Relaxed structures from a DFT study of Si3Ge (P-4m2) with Cd on 6.25% of the Ge sites (7.5×10²⁰ cm⁻³); ordered alloy, periodic array of neutral dopants, at the undoped r2SCAN lattice

They can include metastable forms, forms that only their symmetry keeps from distorting, and reference structures, such as a clean host or a free molecule. Many lattices were held, and may come from another functional.

A doped cell (1 Cd, 15 Ge and 48 Si atoms), relaxed in r2SCAN on the undoped crystal's lattice:
64
Lattice="0 0 -10.9852 7.7711 7.7711 5.4926 7.7711 -7.7711 -5.4926" pbc="T T T"
Si 7.771 -5.759 -14.967
Si 5.821 -5.809 -13.688
Si 9.721 -5.809 -13.688
Si 5.808 -3.866 -12.36
Si 9.734 -3.866 -12.36
Ge 3.858 -3.858 -10.985
Ge 7.771 -3.881 -10.988
Ge 7.771 0 -10.981
Si 7.771 -5.828 -9.596
Si 3.868 -1.933 -9.571
Si 7.771 -1.944 -9.579
Si 11.674 -1.933 -9.571
Si 3.868 1.933 -9.571
Si 7.771 1.944 -9.579
Si 11.674 1.933 -9.571
Si 5.824 -1.947 -8.239
Si 9.718 -1.947 -8.239
Si 5.824 1.947 -8.239
Si 9.718 1.947 -8.239
Si 5.838 -3.903 -6.906
Si 9.705 -3.903 -6.906
Si 1.943 0 -6.882
Si 5.827 0 -6.899
Si 9.715 0 -6.899
Si 13.599 0 -6.882
Si 5.838 3.903 -6.906
Si 9.705 3.903 -6.906
Ge 3.914 -3.914 -5.493
Ge 7.771 -3.902 -5.488
Ge 0 0 -5.493
Ge 3.89 0 -5.49
Ge 7.771 0 -5.497
Ge 11.652 0 -5.49
Ge 3.914 3.914 -5.493
Ge 7.771 3.902 -5.488
Si 3.905 -1.963 -4.117
Si 11.637 -1.963 -4.117
Si 7.771 -1.941 -4.091
Si 7.771 1.941 -4.091
Si 3.905 1.963 -4.117
Si 11.637 1.963 -4.117
Si 7.771 5.759 -3.982
Si 1.962 -1.95 -2.79
Si 13.58 -1.95 -2.79
Si 1.962 1.95 -2.79
Si 13.58 1.95 -2.79
Si 5.826 -1.945 -2.746
Si 9.716 -1.945 -2.746
Si 5.826 1.945 -2.746
Si 9.716 1.945 -2.746
Si 5.821 5.809 -2.703
Si 9.721 5.809 -2.703
Si 2.012 0 -1.511
Si 13.53 0 -1.511
Si 5.83 0 -1.402
Si 9.712 0 -1.402
Si 5.808 3.866 -1.375
Si 9.734 3.866 -1.375
Cd 0 0 0
Ge 3.869 0 -0.004
Ge 11.673 0 -0.004
Ge 3.858 3.858 0
Ge 7.771 3.881 -0.003
Si 7.771 5.828 1.39
